| formula | system | functional | remark | minimum Si–Cl bond length [Å] | largest bonded Si–Cl distance [Å] | bonded Si–Si distance [Å] | adsorbate–substrate bond distance d(Si–Ge) [Å] | height z (z = 0 at the top heavy atom of the adsorbate-free surface) [Å] |
|---|---|---|---|---|---|---|---|---|
| bare Ge(100), with buckled dimers (p(2×2)) | Si atom (bonded to 3 Cl and Si, and to Ge of the surface) of intact adsorbed Si2Cl6, coverage 0.78 per nm² | r2SCAN+rVV10 | at best metastable, as a reacted form is lower | 2.10 | 2.23 | 2.42 | 2.42 | 1.8 |